Task: estimate the r2SCAN+rVV10 result for Ba2 Hf1 K1 Te5 (Cmcm).
Answer: computed band gap 0.00 eV

Q: What does r2SCAN+U give for Mn1 Ni1 O3 (R3c)?
A: The bulk modulus is 213 GPa.

Task: estimate the HSE06 hybrid DFT result for La13Bi11O24Se12 (Amm2).
Answer: energy of formation -2.20 eV per atom

Q: What does r2SCAN meta-GGA give for the N2 Sr1 Ti1(001) surface (P4/nmm)?
A: The ionization potential is 2.64 eV.

Q: What does r2SCAN meta-GGA give for the Ga1 Pt1(10-10) surface (P63/mmc)?
A: The surface energy is 1.07 J/m².

Q: What does r2SCAN meta-GGA give for Co2 O9 Pd3 (P-1)?
A: The largest atomic moment is 0.06 μB, the magnetisation is 0.00 T and the lead of parallel spins over the best other order is -21 meV per magnetic atom.

Task: estimate the r2SCAN, at 300 K with vibrations result for MgP2N4 (R-3).
Answer: volume at 300 K with vibrations by r2SCAN 10.86 Å³ per atom

Task: estimate the r2SCAN+rVV10 result for S2 Sb2 Te1 (Pm).
Answer: density 5.21 g/cm³ and cohesive energy 3.07 eV/atom

Q: What does DFT (PBEsol) give for In1 Sn4 Sr1 (Cmmm)?
A: The energy of formation is -0.21 eV per atom.

Task: estimate the r2SCAN+rVV10 result for N2 Na1 Sn2 (R-3m).
Answer: least plasma energy over polarisations 1.53 eV, ratio of the second-greatest to the greatest of the three principal plasma energies 1, share of sunlight that a flat surface absorbs 63 %, transmittance of daylight through a film 10 nm thick 45 %, plasmonic quality −ε1/ε2 at 1064 nm 0.00 and reflectance at 1064 nm 55 %

Task: estimate the r2SCAN, for the best-conducting or the mean polarisation result for N4 Sr2 Ti1 W1 (P4mm).
Answer: energy of the lowest plasmon for the best-conducting or the mean polarisation 2.41 eV

Q: What does r2SCAN meta-GGA give for Al6 B8 Be2 O27 Sr4 (R32)?
A: The computed band gap is 5.20 eV.